Crystal	Symmetry	Method	Result
Ca5Pt2Bi	I4/mcm	DFT (r2SCAN)	Fermi-level DOS projected onto Ca 3d orbitals (per eV per Ca atom) 0.42; Fermi-level DOS projected onto Pt 5d orbitals (per eV per Pt atom) 0.17; Fermi-level DOS projected onto Bi 6s orbitals (per eV per Bi atom) 0.023; Fermi-level DOS projected onto Bi 6p orbitals (per eV per Bi atom) 0.54
ScMo₂Fe₉	R-3m, #166	DFT (r2SCAN)	Fermi-level DOS projected onto Sc 3d orbitals (per eV per Sc atom) 0.22; Fermi-level DOS projected onto Mo 4d orbitals (per eV per Mo atom) 1.20; Fermi-level DOS projected onto Fe 3d orbitals (per eV per Fe atom) 0.43
ZrFeAs	I4/mmm, #139	DFT (r2SCAN)	Fermi-level DOS projected onto Zr 4d orbitals (per eV per Zr atom) 0.55; Fermi-level DOS projected onto Fe 3d orbitals (per eV per Fe atom) 0.42; Fermi-level DOS projected onto As 4s orbitals (per eV per As atom) 0.011; Fermi-level DOS projected onto As 4p orbitals (per eV per As atom) 0.090
Ni₃Pt₂Cu₃	Pmmm, #47	DFT (r2SCAN)	Fermi-level DOS projected onto Ni 3d orbitals (per eV per Ni atom) 1.10; Fermi-level DOS projected onto Pt 5d orbitals (per eV per Pt atom) 0.43; Fermi-level DOS projected onto Cu 3d orbitals (per eV per Cu atom) 0.22